Hf2InN in R3m by r2SCAN+rVV10 => formation energy -1.2 eV atom⁻¹